First-principles data

B3LYP-D4/C-PCM run on first activated complex in the rupture of the Ge-O bond of the GeO2 model cluster GeCl(OH)2-OGeH3 by H2O in aqueous medium, 3 further explicit waters, in pure water, associative path; at this point: Ge-O forms finished: length of the Ge–O bond to the leaving group = 1.771 Å, imaginary frequency (absolute value) = 70 cm^-1, forming Ge–O bond distance = 2.417 Å, angle between the incoming and leaving groups at the reaction center = 82 degrees